| Compound | Symmetry | System | Method | Remark | Result |
|---|---|---|---|---|---|
| monoclinic HfO₂ | - | Sn atom occupying a Hf lattice site paired with a Zr atom occupying a Hf lattice site, charge 0 | r2SCAN | such values missed their lab check | ΔEB(O 1s) w.r.t. perfect bulk (initial-state approx., 1 atom, 0.7 Å from defect center) 0.14 eV; ΔEB(O 1s) w.r.t. perfect bulk (initial-state approx., 1 atom, 2.3 Å from defect center) 0.02 eV; oxygen 1s initial-state core-level shift (CLS) in binding energy with respect to the pristine crystal, for the one atom with the lower value among 2 inequivalent types 2.4 Å from the center of the defect 0.03 eV; O 1s BE shift vs. defect-free bulk in the initial-state approximation (single atom 2.4 Å from the defect centre, higher-valued of 2 environments at this distance) 0.12 eV; initial-state O 1s core-level shift (CLS) in binding energy vs. pristine bulk, mean over 2 atoms 2.9 Å from the defect centre 0.01 eV; oxygen 1s initial-state core-level shift (CLS) in binding energy with respect to the pristine crystal, for the one atom with the lower value among 2 inequivalent types 3.0 Å from the center of the defect -0.22 eV |
| HfZrO4 | Pc | La on Zr's site next to interstitial H, polar orthorhombic phase, Hf and Zr in alternate (001) planes, charge -2 | r2SCAN | such values missed their lab check | ΔEB(O 1s) w.r.t. perfect bulk (initial-state approx., 1 atom, 2.0 Å from defect center) -0.40 eV; ΔEB(O 1s) w.r.t. perfect bulk (initial-state approx., 1 atom, 2.1 Å from defect center) -0.51 eV; oxygen 1s initial-state core-level shift (CLS) in binding energy with respect to the pristine crystal, for the one atom with the lower value among 2 inequivalent types 2.4 Å from the center of the defect -0.42 eV; O 1s BE shift vs. defect-free bulk in the initial-state approximation (single atom 2.4 Å from the defect centre, higher-valued of 2 environments at this distance) 0.02 eV; ΔEB(O 1s) w.r.t. perfect bulk (initial-state approx., 1 atom, 2.9 Å from defect center) -0.48 eV; oxygen 1s initial-state core-level shift (CLS) in binding energy with respect to the pristine crystal, for the one atom with the lower value among 2 inequivalent types 3.1 Å from the center of the defect -0.24 eV |